Computed values

Crystal	Symmetry	System	Functional	Remark	Result
Cs2KMoBr4Cl2	I4/mmm, no. 139	-	r²SCAN	doubtful	electron effective mass 1.79 m_0
Zn3Ga2Ge3N8	Cmm2	Bi substituting for Ge (site 2 of 2), 1 in 6	GGA-PBEsol	-	substitution energy E_sub 3.81 eV
Sc4ZrPd5	P4/mmm	(101) surface, 9.5 Å film	r2SCAN+SOC	doubtful: it includes the strain energy of another functional's geometry	E_surf 1.67 J/m^2
cadmium cyanamide(11-20)	R-3m, no. 166	15.9 Å film	GAM	-	valence band maximum below the vacuum level 4.87 eV
LiBi	P4/mmm, no. 123	Sn_Bi center, 1 in 16	AM05	doubtful: it includes the strain energy of another functional's geometry	substitution energy E_sub 0.21 eV
IrRh	Pmmn, no. 59	-	r2SCAN+SOC	-	DOS within ~0.2 eV of EF 1.049 states/eV per atom
Zr2TiGa2	C2/m, no. 12	Sc_Ti center, 1 in 7	vdW-DF-cx	-	DOS within ~0.4 eV of EF 0.915 states/eV per atom
D019 MoIr3	-	-	r²SCAN	-	formation enthalpy -0.35 eV per atom
Cd5S2Se2Te	P1, no. 1	neutral V_Cd center (next to 3 S and 1 Se), 30-atom cell, from the pure elements	optB88-vdW	doubtful: it includes the strain energy of another functional's geometry	defect formation enthalpy ΔHf 3.26 eV
Hf3Zr2S6Se4	P3m1, no. 156	neutral V_Hf center (next to 6 Se), 45-atom cell	r2SCAN+D3(BJ)	doubtful: the moment doesn't fit the electron count, so bands are partly filled on this k-mesh	net spin magnetic moment per cell 3 μB; largest atomic spin magnetic moment 0.381 μB
CoPt	-	(001) film, about 7 Å thick	r2SCAN+SOC	-	total magnetic moment per atom 1.13 Bohr magnetons per atom
TaNb2C3	C2/m, no. 12	P_C center (site 1 of 2), 1 in 18	HSE	-	DOS within ~0.4 eV of EF 0.281 states/eV per atom
Rb2ZnGe	Cmcm	neutral Zn-on-Ge antisite, 32-atom cell	r2SCAN+D3(BJ)	-	net spin magnetic moment per cell 1.997 μB; largest atomic spin magnetic moment 0.147 μB
Ti7Rh	Immm, no. 71	-	GGA-PBEsol	without LO-TO splitting	maximum zone-center phonon frequency (no LO-TO splitting) 266 cm-1
ZrIr2In(100)	I4/mmm, no. 139	4.3 Å film	HSE	-	workfunction 4.00 eV
inverse Heusler Fe2CoGe(110)	-	8.0 Å film	r2SCAN+rVV10	-	E_surf 2.18 J/m^2
Fe3CoPdNi	Pm	-	PBEsol+DMFT	-	largest screened d-shell local moment in the paramagnetic phase 2.356 μB; maximum short-time (τ = 0) d-shell moment 2.649 μB
MgHgZn2Te4	I-4, no. 82	Ga_Hg center, 1 in 4	WC	doubtful	net spin magnetic moment per cell 0.500 μB; largest atomic spin magnetic moment 0.128 μB
Co4IrPtPd2Si4	I-42m, no. 121	-	r²SCAN	-	formation enthalpy -0.38 eV per atom
CsLuTe2	P63/mmc, no. 194	-	GGA-PBEsol	-	electron effective mass 0.40 m_0
Ga2AlAsTe2S	Cm, no. 8	-	MACE-MPA-0 (machine-learned potential)	-	volume per atom 27.9 A^3/atom
C54-titanium disilicide	-	Pd_Si center, 1 in 24	SCAN+rVV10	doubtful: it includes the strain energy of another functional's geometry	substitution energy E_sub 0.93 eV
titanium monoxide	P-62m, no. 189	Gd_Ti center (6-fold site), 1 in 18	HSE	-	DOS within ~0.4 eV of EF 0.092 states/eV per atom; spin polarization P close to the Fermi level 1.02 %; net spin magnetic moment per cell 6.928 μB; largest atomic spin magnetic moment 6.922 μB
Zn2TaN3(100)	Cmc21, no. 36	4.9 Å film	SCAN+rVV10	-	valence band maximum below the vacuum level 5.57 eV
Au14AgAl	P4/mmm, no. 123	-	r²SCAN	-	lattice constant a 5.812 Å; c 8.222 Å
Pd2In	C2/m	(110) surface, 14.7 Å film	HSE	-	workfunction 4.28 eV
Ca2Au3InAl4	P-4m2	Hg substituting for In, 1 in 4	r²SCAN	-	lattice constant a 4.367 Å; c 10.87 Å; average nearest-neighbor distance at the 4-coordinate dopant site 2.626 Å; relative change in volume per atom -0.188 %
SiSSe	P21/c, no. 14	-	N12	doubtful: it includes the strain energy of another functional's geometry	formation enthalpy -0.56 eV per atom
ZrAl8B18	C2/m, no. 12	close pair	HSE	doubtful: it includes the strain energy of another functional's geometry	pair association energy (negative favors association) -0.184 eV
YB	R-3m	neutral B vacancy, 28-atom cell	r²SCAN	-	mean outward displacement of first-shell atoms from the defect site 0.324 Å; largest displacement of a host atom 0.324 Å
imiterite Ag2HgS2(010)	-	3.9 Å film	PBEsol+D3(BJ)	-	valence band maximum below the vacuum level 5.11 eV
Al2Ti2GeO9	C2/m, no. 12	F_O center (site 1 of 7), 1 in 18	HISS	doubtful: the cell isn't fully relaxed	theoretical widest gap in the density of states around EF 2.576 eV; theoretical gap between the highest occupied and lowest unoccupied levels 2.576 eV; net spin magnetic moment per cell 1 μB; largest atomic spin magnetic moment 0.722 μB